Crystal & Space group & System & Method & Remark & Result \\
\hline
HfFe$_6$Ir & P4/mmm & - & OFR2 & - & mean density of states in a window of roughly ±0.2 eV centred on E$_F$ 0.630 states/eV per atom; spin polarisation of the electronic states near the Fermi level 0.15 %; largest single-site spin moment (m$_{max}$) 2.643 μB \\
IrPt$_4$Ni$_3$ & I4/mmm & - & GGA-PBEsol & - & mean density of states in a window of roughly ±0.2 eV centred on E$_F$ 1.598 states/eV per atom; spin polarisation of the electronic states near the Fermi level -32.93 %; Hill shear modulus 112.3 GPa; isotropic Young's modulus in the Voigt–Reuss–Hill (VRH) scheme 295.8 GPa; elastic stiffness c11 382.6 GPa; elastic stiffness c12 227.8 GPa \\
Co$_5$CuAl$_4$ & P4/mmm & - & GGA-PBEsol & - & mean density of states in a window of roughly ±0.2 eV centred on E$_F$ 0.678 states/eV per atom; spin polarisation of the electronic states near the Fermi level -37.33 %; largest single-site spin moment (m$_{max}$) 0.380 μB \\
Zr2PtPdGa2 & P-6m2 & - & HSEsol & - & mean density of states in a window of roughly ±0.2 eV centred on E$_F$ 0.463 states/eV per atom \\
HfAuCuIn & F-43m & on the lattice of HfPdCuIn & WC & - & mean density of states in a window of roughly ±0.2 eV centred on E$_F$ 0.328 states/eV per atom \\
Y$_4$AuZn & P4/mmm & +1.2% biaxial strain in the (001) plane & AM05 & - & mean density of states in a window of roughly ±0.2 eV centred on E$_F$ 1.416 states/eV per atom \\
MgY$_2$S$_3$ & P-3m1 & - & LDA & - & mean density of states in a window of roughly ±0.2 eV centred on E$_F$ 0.272 states/eV per atom \\
FeRu$_2$Rh & I-4m2 & - & GGA-PBEsol & not the ground state & mean density of states in a window of roughly ±0.2 eV centred on E$_F$ 1.223 states/eV per atom; average v$_F$ 3.598 10⁵ m/s; spin polarisation of the electronic states near the Fermi level 9.22 %; largest single-site spin moment (m$_{max}$) 2.112 μB; E$_{MCA}$ (positive: easy axis, negative: easy plane) 0.033 meV atom⁻¹; MAE density (easy axis if positive) 0.414 MJ/m³ \\